Computed values

## MgTiO$_{3}$ (magnesium metatitanate) [R$\bar{3}$], R$\bar{3}$ chemical order, 62% hetero-pairs
HSE06 results
ΔE$_{f}$: -3.1 eV atom⁻¹
expt.: MgTiO3 (geikielite, R-3): formation enthalpy = -1572.6 kJ/mol (298.15 K)